Simulation summary

## infinite-layer CaCuO₂, (100) biaxial strain, ε∥ = +2%, ε⊥ = 0
PET-OMat-S (machine-learned potential) results
strain energy Es: 7.405 meV atom⁻¹
average in-plane stress (tensile positive): 4.596 GPa

## rock-salt CdO
DFT-PBE results
isotropic aggregate VP: 4.869 km s⁻¹
speed of sound (shear waves, polycrystal): 2.359 km s⁻¹
θD^el: 330.1 K
experiment: Debye temperature = 255 K (NaCl structure, diffraction, neutral-atom scattering factors, X-ray Debye-Waller factors)

## cubic NbMo in Pm3̄m, no. 221
optB88-vdW results
remark: doubtful
average band velocity magnitude at EF: 8.340 10⁵ m/s

## tetragonal ordered CdS₀.₅Te₀.₅ in P4̄m2, no. 115, (001) biaxial strain, ε∥ = +1.5%, ε⊥ = 0
DFT-PBEsol results
strain energy Es: 4.065 meV atom⁻¹
average in-plane stress (tensile positive): 1.510 GPa